DFT results

We ran HSE06 on a (0 0 1)-oriented Cu₂S₃Zr surface (C2/m, No. 12) (6.4 Å film) and found that its CBM depth below vacuum is 3.71 eV.
We ran HSEsol on a (1 0 0)-oriented MgNiO₃ surface (Pnma, No. 62) (10.2 Å film) and found that its computed bandgap is 1.15 eV.
We ran SOGGA11 on neutral interstitial Ne (Neᵢ) in Cs₂O₁₃V₅ (I4mm, No. 107) (40-atom cell) and found that its total spin moment per cell is 2 μ_B and its largest single-site spin moment (m_max) is 0.667 μ_B.
When Ba substituting for Sr (4-fold site) in Sr9CaSi6 (C2/m) (1 in 18) is calculated with r2SCAN+SOC, the substitutional energy is 0.29 eV.
When a (010)-oriented slab of In₃MgSn₂ (about 14 Å thick (on the ordered crystal's own axes), with Ge for the outermost Sn) is calculated with LDA, the E_vac − E_F is 4.35 eV.
We ran PBEsol on Ir4Ni (R-3m) and found that its DOS within ~0.2 eV of E_F is 1.207 states/eV per atom, its Voigt–Reuss–Hill shear modulus is 202.2 GPa, its Hill Young's modulus E_H is 509.4 GPa, its elastic constant C11 is 670.3 GPa, its elastic constant C12 is 223.2 GPa and its elastic constant C13 is 186.2 GPa.
When Li at the Cu position (Li_Cu) in CoCuFeGe₂ (P2/c, No. 13) (1 in 6) is calculated with HSE06, the substitutional energy is -0.47 eV.
When CuTe₈Ti₄ (F4̄3m, No. 216) is calculated with vdW-DF-C09, the DOS within ~0.4 eV of E_F is 0.729 states/eV per atom.
We ran HSE06 on a (101̄0)-oriented Ca₃Ga₃PtSn₂ surface (P6̄2m, No. 189) (6.2 Å film) and found that its DOS within ~0.2 eV of E_F is 0.582 states/eV per atom.
When an ultrathin sheet of MoS₄W is calculated with r²SCAN, the unit cell dimension a is 3.183 angstrom, the b is 5.514 angstrom and the separation of the outermost nuclei along the surface normal is 3.114 angstrom.
When a (112̄0)-oriented Pd₂Pt₃Zn₄ surface (P3̄m1, No. 164) (6.4 Å film) is calculated with HSE06, the DOS within ~0.2 eV of E_F is 0.279 states/eV per atom.
We ran SCAN on Br at the B position (Br_B) in AlB2-type B₂V (1 in 16) and found that its DOS within ~0.4 eV of E_F is 0.460 states/eV per atom.